At the r2SCAN level, FeSbSe (space group #14) shows a directionally averaged hole effective mass (harmonic mean) of 0.915 m0. At the LMBJ level, ordered Al0.5In0.5SiTe3 (space group #149) (remark: doubtful) shows a directionally averaged hole effective mass (harmonic mean) of 0.674 m0. According to r2SCAN, SiO2 (space group #14) ((100) in-plane biaxial strain of -0.75%) has a directionally averaged hole effective mass (harmonic mean) of 2.481 m0, a strain energy per atom of -0.028 meV atom⁻¹ and a mean in-plane stress σ_∥ (positive = tensile) of -0.277 GPa. According to PBEsol+D3, Mg3Cd3S4Se2 (space group #156) ((0001) in-plane biaxial strain of +1.5%) has a directionally averaged hole effective mass (harmonic mean) of 0.485 m0. According to MS0, LiBGeS4 (space group #82) has a directionally averaged hole effective mass (harmonic mean) of 0.665 m0. According to r2SCAN, RbCdCl2Br (space group P4/mmm) has a directionally averaged hole effective mass (harmonic mean) of 0.566 m0, a shear modulus (VRH average) of 15.04 GPa, a Hill-averaged Young's modulus of 39.28 GPa, an elastic stiffness coefficient c11 of 63.36 GPa and an elastic stiffness coefficient c12 of 21.62 GPa. According to r2SCAN, wurtzite MgTe (space group P63mc) (-3% uniaxial strain along [11-20]) has a directionally averaged hole effective mass (harmonic mean) of 0.555 m0, a strain energy per atom of 3.766 meV atom⁻¹ and a σ (uniaxial, tension positive) of -1.208 GPa. According to LDA, CSe2 (space group #136) (4 GPa) (remark: doubtful) has a directionally averaged hole effective mass (harmonic mean) of 0.501 m0. According to r2SCAN, MgHgS2 (space group C2/c) has a directionally averaged hole effective mass (harmonic mean) of 0.796 m0, a shear modulus (VRH average) of 13.85 GPa, a Hill-averaged Young's modulus of 36.03 GPa, a Poisson's ratio (Hill) of 0.301 and a polycrystalline longitudinal sound velocity of 2.995 km/s. According to vdW-DF-C09, orthorhombic perovskite BaTiO3 (+3% shear, axes [010] and [100]) (remark: doubtful) has a directionally averaged hole effective mass (harmonic mean) of 1.140 m0. According to r2SCAN, K2AlH5 (space group #123) has a directionally averaged hole effective mass (harmonic mean) of 0.955 m0, a shear modulus (VRH average) of 16.28 GPa, a Hill-averaged Young's modulus of 39.24 GPa, an elastic stiffness coefficient c11 of 46.18 GPa and an elastic stiffness coefficient c12 of 0.88 GPa. At the PBEsol level, ordered Li0.5Na0.5AlSe2 (space group #121) shows a directionally averaged hole effective mass (harmonic mean) of 1.123 m0, a shear modulus (VRH average) of 9.90 GPa, a Hill-averaged Young's modulus of 27.44 GPa, an elastic stiffness coefficient c11 of 51.50 GPa and an elastic stiffness coefficient c12 of 43.90 GPa. According to vdW-DF3-opt1, vacancy-ordered double perovskite Cs2PtCl6 (space group Fm-3m) (-0.8% uniaxial strain along [110]) (remark: doubtful) has a directionally averaged hole effective mass (harmonic mean) of 3.097 m0. According to r2SCAN, K5AgO2Te (space group #123) has a directionally averaged hole effective mass (harmonic mean) of 1.997 m0, a shear modulus (VRH average) of 11.27 GPa, a Hill-averaged Young's modulus of 29.30 GPa, an elastic stiffness coefficient c11 of 44.58 GPa and an elastic stiffness coefficient c12 of 8.99 GPa. According to SCAN, LiLuS2 (space group #166) ((0001) in-plane biaxial strain of -3%) has a directionally averaged hole effective mass (harmonic mean) of 0.533 m0. At the HLE17 level, ordered Ba0.25Sr0.25Ca0.5Se2 (space group #89) shows a directionally averaged hole effective mass (harmonic mean) of 0.536 m0.